Computed values

[GGA-PBEsol] CdO in Fm-3m, under biaxial strain of -0.8% in the (001) plane: lowest zone-center optical phonon frequency (negative if imaginary) = 233.8 1/cm
[GGA-PBEsol] Sn2ZrHfTe8 in I-4m2: lowest zone-center optical phonon frequency (negative if imaginary) = -51.38 1/cm
[rVV10] SrBrI in C2/m: lowest zone-center optical phonon frequency (negative if imaginary) = 23.34 1/cm
[WC] K2NiF4-type ZnRb2F4: lowest zone-center optical phonon frequency (negative if imaginary) = 75.32 1/cm
[HSE] DyRh2PtB in P4/mmm: lowest zone-center optical phonon frequency (negative if imaginary) = 89.26 1/cm
[SevenNet-0 (machine-learned potential)] Pd3NiRu4P4 in P-43m: lowest zone-center optical phonon frequency (negative if imaginary) = 52.08 1/cm
[GGA-PBEsol] Cd2MgSeTe2 in Cm, under 2 GPa: lowest zone-center optical phonon frequency (negative if imaginary) = 33.23 1/cm, orientation-averaged phonon thermal conductivity at 300 K = 2.776 W/(m K), Tr(κ_L)/3 at 300 K with zero isotopic mass variance = 2.803 W/(m K)
[GGA-PBEsol] V2YGe2 in I4/mmm: lowest zone-center optical phonon frequency (negative if imaginary) = 133.2 1/cm, phonon-limited in-plane resistivity ρ_ab at 300 K = 17.00 micro-ohm cm, ρ_ph(300 K) along c = 39.01 micro-ohm cm, electron-phonon coupling strength λ = 0.196, electron mean free path at 300 K = 9.335 nm
[SevenNet-l3i5 (machine-learned potential)] CsNdO2 in R-3m: lowest zone-center optical phonon frequency (negative if imaginary) = 44.92 1/cm
[SevenNet-l3i5 (machine-learned potential)] Sc3MgO in Pmmm (remark: doubtful: it relaxed to a cell whose proportions differ from the given one's by over 8%): lowest zone-center optical phonon frequency (negative if imaginary) = 106.7 1/cm
[optPBE-vdW] SnPb3S4 in C2/m, under biaxial strain of +1.5% in the (001) plane: lowest zone-center optical phonon frequency (negative if imaginary) = -55.27 1/cm
[HSE] Zn4CdS2Te3 in R3m, under biaxial strain of +1.6% in the (10-10) plane: lowest zone-center optical phonon frequency (negative if imaginary) = 29.72 1/cm
[r2SCAN+D3(BJ)] Se in C2/m: lowest zone-center optical phonon frequency (negative if imaginary) = -48.09 1/cm
[r²SCAN] Ta2PbO6 in P4/mmm, uniaxial strain ε = +0.75% along [001]: lowest zone-center optical phonon frequency (negative if imaginary) = -54.14 1/cm, direction-averaged optical dielectric constant = 5.478, directionally averaged long-wavelength refractive index = 2.341, n_e − n_o = -0.068
[GGA-PBEsol] Zr3TaC2N2 in P-6m2: lowest zone-center optical phonon frequency (negative if imaginary) = 107.9 1/cm, phonon-limited in-plane resistivity ρ_ab at 300 K = 37.26 micro-ohm cm, ρ_ph(300 K) along c = 31.66 micro-ohm cm, electron-phonon coupling strength λ = 0.601, electron mean free path at 300 K = 5.429 nm
[GGA-PBEsol] Mo2Si3C5 in R3m: lowest zone-center optical phonon frequency (negative if imaginary) = 71.24 1/cm
[GGA-PBEsol] scheelite-type MoSrO4 in I41/a, under biaxial strain of +1.5% in the (100) plane: lowest zone-center optical phonon frequency (negative if imaginary) = 88.72 1/cm, direction-averaged optical dielectric constant = 3.698, directionally averaged long-wavelength refractive index = 1.923 [experiment: unstrained MoSrO4 (I41/a): refractive index 1.91 (at 589 nm)]
[GGA-PBEsol] Li3POSe3 in Cm: lowest zone-center optical phonon frequency (negative if imaginary) = 66.16 1/cm, direction-averaged optical dielectric constant = 5.191, directionally averaged long-wavelength refractive index = 2.278
[r²SCAN] NbIr in P4/mmm: lowest zone-center optical phonon frequency (negative if imaginary) = 146.4 1/cm
[PET-OMat-S (machine-learned potential)] Al2CuAsSe2 in I-4m2: lowest zone-center optical phonon frequency (negative if imaginary) = 65.54 1/cm
[PET-OMAD-S (machine-learned potential)] hexagonal diamond Sn (remark: metallic, and in good metals electrons carry most of the heat; the lattice part leaves out scattering by electrons, so may be too high): lowest zone-center optical phonon frequency (negative if imaginary) = 27.10 1/cm, orientation-averaged phonon thermal conductivity at 300 K = 7.430 W/(m K), basal-plane (⊥ c) lattice thermal conductivity at T = 300 K = 7.170 W/(m K), c-axis lattice thermal conductivity at 300 K = 7.952 W/(m K), Tr(κ_L)/3 at 300 K with zero isotopic mass variance = 7.657 W/(m K) [experiment: Sn (tetragonal, I41/amd): thermal conductivity 0.64 W/(cm K) (298 K); Sn (β, I41/amd): thermal conductivity 74 W/(m K) (single crystal, in the basal plane, 298 K), thermal conductivity 52 W/(m K) (single crystal, along c, 298 K)]
[r²SCAN] Al2CuPt3 in P3m1, under biaxial strain of +2.4% in the (0001) plane: lowest zone-center optical phonon frequency (negative if imaginary) = 36.04 1/cm
[r²SCAN] Al4GaInPd4 in C2/m, -3% [001] uniaxial strain, lateral dimensions fixed: lowest zone-center optical phonon frequency (negative if imaginary) = 61.22 1/cm
[r²SCAN] BiCu3Te4 in C2/m: lowest zone-center optical phonon frequency (negative if imaginary) = 10.36 1/cm